Computed values

| formula | symmetry | case | functional | result |
|---|---|---|---|---|
| SnGe$_2$S$_4$Te$_2$ | Cm | lattice fixed to that of Ti$_2$SnS$_4$Te$_2$ | rVV10 | density of states within about 0.2 eV of the Fermi level 0.334 states/eV per atom |
| CuZrP$_2$ | P4/nmm | at 3 GPa | r2SCAN meta-GGA | change in volume -2.016 % |